Simulation summary

Within r²SCAN, the (11-3) surface of TmPt3Si2 (C2/m) (remark: on (11−3), S next to Pt and Tm, H to Pt) is found to have a final-state energy for H2S dissociation onto adjacent sites (r2SCAN) of -1.89 eV. Within r²SCAN, a (112) slab of Nb2W3 (I4/mmm) is found to have a surface energy of 3.32 J/m².